First-principles data

According to ωB97M-V//r2SCAN+rVV10, the Hacac(enol)/clean In0.5Ga0.5As(110) adsorption system (coverage 0.69 per nm², intact) (remark: the same calculation in r2SCAN+rVV10 missed its lab check; the alloy is an ordered stand-in) has an adsorption energy, negative when adsorption is favourable of -1.17 eV. At the rev-vdW-DF2 level, ZnCl2 adsorbed on Ni(111) (remark: this method missed its lab check; some starts fell apart, so it may be short-lived) shows a surface binding energy of the adsorbate, Eb (negative if bound) of -1.69 eV and a formation energy with Zn(s), HCl(g) and H2(g) as reference states of -2.48 eV. At the RPBE-D3//r2SCAN+rVV10 level, TaCl5 adsorbed on α-cristobalite SiO2(101) with 4.9 single silanols per nm² (coverage 0.61 per nm², intact) (remark: the same calculation in r2SCAN+rVV10 missed its lab check) shows an adsorption energy, negative when adsorption is favourable of -0.84 eV. At the r2SCAN+rVV10 level, ZnEt2 adsorbed on fluorinated β-Ga2O3(010), with 2.9 terminal F and 8.7 bridging F per nm² (coverage 0.73 per nm², intact) (remark: not checked against measurements; the surface is metastable, as it has a lower form; at best metastable, as a reacted form is lower in r2SCAN+rVV10; a bond of the surface opens) shows an adsorption energy, negative when adsorption is favourable of -1.61 eV. According to r2SCAN+rVV10, RuCpEt(CO)2 adsorbed on amorphous HfO2 with 6.7 OH per nm² (coverage 0.84 per nm², intact) (remark: not checked against measurements; one small patch, and a learned potential made the glass) has an adsorption energy, negative when adsorption is favourable of -1.10 eV. At the RPBE-D3//r2SCAN+rVV10 level, HfF4 on OH-terminated 4H-SiC(0001), all top-layer Si dangling bonds capped by OH (coverage 1.02 per nm², intact) (remark: not checked against measurements; an idealized termination) shows an adsorption energy, negative when adsorption is favourable of -1.10 eV. At the RPBE-D3//r2SCAN+rVV10 level, CF2 adsorbed on bare GaN(10-10) (coverage 1.01 per nm², intact) (remark: not checked against measurements; a bond of the surface opens) shows an adsorption energy, negative when adsorption is favourable of -2.29 eV. According to optB88-vdW//rev-vdW-DF2, MoOF on C-precovered Mo(110) (8.9 C/nm²) (1.12 nm² cell) (remark: the same calculation in rev-vdW-DF2 missed its lab check on clean surfaces; the surface itself rearranges; the layer rearranges into a higher form than its reference, and a lower one may exist; an adsorbed state may be short-lived; the layer has a lower arrangement that the search missed; may include a further rebuilding of the surface) has a surface binding energy of the adsorbate, Eb (negative if bound) of -6.32 eV and an adsorption energy penalty vs. the clean surface (positive = weaker binding) of -0.78 eV.